Computed values

1. gaseous Ga(vinyl)2, name: divinylgallium: G0W0@ωB97X-D3(BJ)//ωB97X-D3(BJ) (remark: not checked against measurements) binding energy of occupied level 1 (counted from the highest, with levels of like energy grouped) 7.4 eV, binding energy of occupied level 2 (counted from the highest, with levels of like energy grouped) 9.8 eV, binding energy of occupied level 3 (counted from the highest, with levels of like energy grouped) 10.2 eV, binding energy of occupied level 4 (counted from the highest, with levels of like energy grouped) 10.3 eV, binding energy of occupied level 5 (counted from the highest, with levels of like energy grouped) 10.5 eV, binding energy of occupied level 6 (counted from the highest, with levels of like energy grouped) 12.4 eV
2. Ge(100)-(2×1), with one H on each dimer atom, after adsorbing 12.5 O per nm², reaction O(g) → O(surface), 1.28 nm² cell: RPBE//r2SCAN+rVV10 (remark: r2SCAN+rVV10 missed its lab check on metals; a rebuilt layer, which a real surface needn't reach) mean reaction energy (from zero up to this coverage) -5.25 eV
3. equiatomic iron-cobalt (CoFe) (Pm-3m), under uniaxial tension along [100], all other stress components relaxed: GGA-PBEsol magnetic moment (per 2-atom cell, at 11.2% tensile strain) 4.34 μB, magnetic moment (per 2-atom cell, at 12.5% tensile strain) 4.31 μB, magnetic moment (per 2-atom cell, at 13.1% tensile strain) 4.3 μB, magnetic moment (per 2-atom cell, at 13.8% tensile strain) 4.28 μB, magnetic moment (per 2-atom cell, at 15% tensile strain) 4.25 μB
4. C/WSi<sub>2</sub>(112) (tetragonal, Si termination, Cl precoverage 4.8 nm⁻²), in-plane cell area 1.24 nm²: RPBE//rev-vdW-DF2 (remark: the same calculation in rev-vdW-DF2 missed its lab check on clean surfaces) formation energy (against CH4(g) and H2(g)) 2.73 eV
5. cubic yttrium oxide, Be diffusing interstitially, path: the lowest for long-range travel, charge +2: r²SCAN (remark: a rival form or path lies close; not checked against measurements) migration volume (positive if pressure raises the barrier) -5.9 Å³, slope of the migration barrier with tensile biaxial strain in the (001) plane (minimum over orientations) -14 meV/%, slope of the migration barrier with tensile biaxial strain in the (001) plane (maximum over orientations) 101 meV/%, slope of the migration barrier with tensile strain under uniaxial stress along [110] (minimum over orientations) -12 meV/%, slope of the migration barrier with tensile strain under uniaxial stress along [110] (maximum over orientations) 89 meV/%
6. hydroxylated (-111) surface of monoclinic HfO<sub>2</sub>, bearing 2.3 terminal and 2.3 bridging OH groups per square nanometre, reaction O-ZnEt* + H2O → O-Zn(OH)* + C2H6 (co-reactant's ligand exchange; following O-H* + ZnEt2 → O-ZnEt* + C2H6; the grafted Zn is bonded to one O and one OH of the surface), A = 1.31 nm² per surface cell: transition-state theory on RPBE//r2SCAN+rVV10 (remark: r2SCAN+rVV10 missed its lab check on barriers; a higher saddle may lie on the way) log10 of the rate of crossing the barrier in s⁻¹ (from the gas at 1 Torr, per free site, 300 °C) 0.5, log10 of the rate of crossing the barrier in s⁻¹ (from the gas at 1 Torr, per free site, 400 °C) 0.7, log10 of the rate constant of crossing the barrier in s⁻¹ (from the adsorbed state, 100 °C) 2.7, log10 of the rate constant of crossing the barrier in s⁻¹ (from the adsorbed state, 200 °C) 4.9, log10 of the rate constant of crossing the barrier in s⁻¹ (from the adsorbed state, 300 °C) 6.4, log10 of the rate constant of crossing the barrier in s⁻¹ (from the adsorbed state, 400 °C) 7.4
7. gaseous MoF2Cl, name: chlorodifluoromolybdenum: G0W0@ωB97X-D3(BJ)//ωB97X-D3(BJ) (remark: not checked against measurements) binding energy of occupied level 1 (counted from the highest, with levels of like energy grouped) 9.7 eV, binding energy of occupied level 2 (counted from the highest, with levels of like energy grouped) 9.8 eV, binding energy of occupied level 3 (counted from the highest, with levels of like energy grouped) 10.1 eV, binding energy of occupied level 4 (counted from the highest, with levels of like energy grouped) 12.4 eV, binding energy of occupied level 5 (counted from the highest, with levels of like energy grouped) 12.5 eV, binding energy of occupied level 6 (counted from the highest, with levels of like energy grouped) 13.1 eV
8. α-alumina (R-3c), point defect In<sub>Al</sub>, total magnetization (μB): 1 for q = +1, 0 for q = 0: HISS (remark: such values missed their lab check) vertical emission energy if radiative (electron capture at charge +1) 7.18 eV, vertical photoionization energy (hole release from charge +1) 2.27 eV
9. Ba-site co-substituted BaTiO<sub>3</sub> perovskite (1 La + 1 Na, 8-f.u. cell), lowest-energy config. found, stress = 0, SG Cm, pseudocubic a ≤ b ≤ c: GGA-PBEsol (remark: not checked against measurements; the cell is polar, so this may be a frozen ferroelectric's response; includes local shifts around the defects) ionic polarization from formal charges 21.5 μC/cm²
10. oxygen vacancy near the interface of (0001)-oriented GaN with Al<sub>2</sub>SiO<sub>5</sub>, 5.0 Å into the amorphous Al2SiO5 from interface 1, the Ga face, (0001), of GaN against Al2SiO5, total charge 0, reaction: the O vacancy + H2 → 2 H on its cations: HSE06 + transition-state theory with a kT/h prefactor (remark: one path at one site in one model; may include a change elsewhere in the stack; not checked against measurements) log10 of the zero-point-corrected forward rate per second (at 125 °C) -10.0, log10 of the zero-point-corrected forward rate per second (at 400 °C) -0.4, log10 of the zero-point-corrected reverse rate per second (at 125 °C) -16.8, log10 of the zero-point-corrected reverse rate per second (at 400 °C) -4.4
11. β-Si3N4(0001) with 6.0 NH2 and 6.0 NH per nm², band of the rock of CH3 bonded to Si (mixed with the bend of NH bonded to two Si; the 3rd highest in wavenumber of 3 such; one mode per cell) at the reacting site after the step N-H* + SiMe3Cl → N-SiMe3* + HCl, 1.5 nm² cell: rev-vdW-DF2 (remark: not checked against measurements; the product may have lower forms; less sure, as it couples to atoms that were held) infrared intensity (per cell, field normal to the surface) 0.9 km/mol
12. gas-phase oxidative-addition pathway from Mo(CO)5 + GeH4 to MoH(GeH3)(CO)5: ωB97X-D3(BJ) (remark: a species has a lower, rearranged form) reaction entropy at 298 K and 1 bar -130.5 J/(mol K), zero-point contribution to the reaction enthalpy 2.1 kJ/mol
13. monoclinic zirconia, point defect Pd<sub>Zr</sub>, charge +1, spin 1/2, about C1 symmetry, nucleus: Zr with 7 O at 2.04 to 2.30 Å, 4.78 Å from the atom with the most spin: r2SCAN on HSE06 geometries (remark: hardly checked against measurements for such a metal; a lower, rearranged state exists; the isotropic part lacks core polarization; in a test radical the isotropic part was over 25% off the all-electron value) axial ⁹¹Zr hyperfine coupling b (A∥ = a + 2b) -0.69 MHz
14. amorphous InGaZnO_x (In/Ga/Zn molar ratio 1/4/1), Ga atom (bonded to 5 O; 3.34 Å from the defect) at interstitial H (charge -1; as H on metal; nearest metals Ga at 1.7 Å, Zn at 1.8 Å, Ga at 2.8 Å, Ga at 3.0 Å and Ga at 3.1 Å): LAK on r2SCAN geometries (remark: such values missed their lab check; a learned potential made the glass; usually not the lowest form at this charge) quadrupole coupling C_Q of ⁷¹Ga -21.7 MHz
15. cubic gallium phosphide, point defect Sn<sub>P</sub>, total magnetization (μB): 1 for q = 0, 0 for q = -1: DD-r2SCAN transition level above valence band (0/-1) 0.59 eV, transition level below conduction band (0/-1) 1.76 eV
16. an O vacancy with added N near the interface of HfO2/SiO2 on Si(001), 0.1 Å into the amorphous SiO2 from interface 1, the upper (001) face of Si against SiO2: HISS (remark: one site in one model; not checked against measurements) binding energy (positive if bound) relative to a free N atom (charge 0 before and after) 4.96 eV, binding energy (positive if bound) relative to a free N atom (charge -1 before and after) 7.90 eV, binding energy (positive if bound) relative to a free N atom (Fermi level at the VBM of Si) 5.48 eV, binding energy (positive if bound) relative to a free N atom (Fermi level at mid-gap of Si) 5.11 eV, binding energy (positive if bound) relative to a free N atom (Fermi level at the CBM of Si) 5.82 eV
17. formation of 2 NH2* from N2H4* on Rh(211) with acac preadsorbed at an areal density of 1.7 nm⁻², 1.78 nm² cell, acac: acetylacetonate: optB88-vdW//rev-vdW-DF2 (remark: the same calculation in rev-vdW-DF2 missed its lab check on clean surfaces' barriers) activation barrier from the adsorbed reactant 0.41 eV, reverse activation barrier from the separately adsorbed products 2.36 eV
18. defective SrHfO<sub>3</sub> in the perovskite structure with 1 O vacancy and 1 Hf-site Zn per 8 f.u., most favorable arrangement found, cell and ions relaxed, space group P1, pseudo-cubic axes with a ≤ b ≤ c, monodomain fixed-strain response at 0 K: r2SCAN+rVV10 with PBEsol's Born charges and ε∞ (remark: not checked against measurements) permittivity between fields of ±1 MV/cm (along a) 26.3, polarization induced by 1 MV/cm (along a, in the stiffer sense) 2.24 μC/cm², energy density stored at 1 MV/cm (along a, in the stiffer sense) 1.11 J/cm³, polarization induced by 1 MV/cm (along a, in the softer sense) 2.24 μC/cm², energy density stored at 1 MV/cm (along a, in the softer sense) 1.12 J/cm³
19. defective SrZrO<sub>3</sub> in the perovskite structure with 1 O vacancy and 1 Zr-site Mg per 8 f.u., most favorable arrangement found, cell and ions relaxed, space group P1, pseudo-cubic axes with a ≤ b ≤ c, monodomain fixed-strain response at 0 K: DFT-LDA (remark: the same calculation in r2SCAN+rVV10 missed its lab check) mean static permittivity 27.8, static permittivity along a 31.4, static permittivity along b 26.1, static permittivity along c 26.0
20. 5-atom Mn cluster on bare C54-TiSi<sub>2</sub>(001), most stable of the structures adsorbed flat: r2SCAN+rVV10 (remark: the thin slab distorts; the surface is metastable, as it has a lower form) shortest Mn-Mn distance within the cluster 2.74 Å, shortest distance to a surface Si atom 2.41 Å, net Bader charge on the cluster 0.58 e, net Hirshfeld spin moment on the cluster 19.9 μB, adhesion energy against the free cluster frozen in this shape (positive if bound) 11.17 eV
21. InAs (F-43m) with Sn on 3.12% of the As sites (5.6×10²⁰ cm⁻³), periodic array of neutral dopants, at the undoped r2SCAN+rVV10 lattice, no spin-orbit coupling: TASK on r2SCAN geometries (remark: not checked against measurements) shift on doping of the lowest level into which the valence band edge splits -0.465 eV, spectral weight of the lowest level into which the valence band edge splits 20 %, shift on doping of the second-lowest level into which the valence band edge splits 0.220 eV, spectral weight of the second-lowest level into which the valence band edge splits 79 %
22. W (Im-3m), free-standing 1.12 nm thick (110) film, 5 atomic layers, with 7 Cl atoms/nm² adsorbed in an ordered layer on the top face, 300 K, current along [001]: RPBE on rescaled r2SCAN geometries (remark: not checked against measurements; the adsorbed atoms are so close that they probably repel and overlap) ballistic conductance per width (Fermi level shifted by -0.2 eV) 12.1 G₀/nm, ballistic conductance per width (Fermi level shifted by -0.1 eV) 11.9 G₀/nm, ballistic conductance per width (Fermi level shifted by +0.1 eV) 12.1 G₀/nm, ballistic conductance per width (Fermi level shifted by +0.2 eV) 14.0 G₀/nm
23. clean cobalt (0001) surface, ordered monolayer of the alkyne C20H38 (R-C≡CH → RCC* + ½ H2, R = octadecyl), 2-molecule cell, 5.44 molecules/nm²: r2SCAN+rVV10 on rev-vdW-DF2 geometries (remark: this kind of calculation missed its lab check; such changes were mostly too negative) change in work function on coating -1.48 eV
24. HF<sub>2</sub>⁻-mediated Ti–O bond breaking with NH<sub>4</sub>⁺ participation in the TiO<sub>2</sub> model compound Ti(OH)<sub>3</sub>-OTi(OH)<sub>3</sub> in water, 3 additional explicit water molecules, 1 M preassociated etchant, incoming ligand binds to the metal first: LC-ωPBE-D3(BJ)/SMD//B3LYP-D4 (remark: this method missed its lab check; includes the metal's uptake of water; the metal may hold too few waters; forms with a further bridge, which can be much lower, were left out) Gibbs energy of the reactant complex relative to the separated reactants (25 °C) 8.0 kJ/mol, Gibbs energy of the first transition state relative to the separated reactants (Ti-F forms and H transfer, 25 °C) 14.5 kJ/mol, Gibbs energy of the first intermediate relative to the separated reactants (with the bond whole and a new group other than water on the metal, 25 °C) -26.5 kJ/mol, Gibbs energy of the second transition state relative to the separated reactants (Ti-F forms, 25 °C) -17.3 kJ/mol, Gibbs energy of the third transition state relative to the separated reactants (H transfer, 25 °C) -18.8 kJ/mol